First-principles data

rigid-ion Morse (force field) predicts that SnTiO4 (space group I4_1md, #109) has an energy of mixing ΔE_mix (reference states: SnO2 and TiO2, both in space group P42/mnm) of 10.70 meV per atom.